Computed values

trigonal Rb3KRu2O8 (space group No. 164) was studied in r2SCAN shifted to the HSE06 gap, where its RI at 589 nm (polarization ⊥ c) equals 1.89 and its real part of the refractive index for E ∥ c at 589 nm equals 1.95.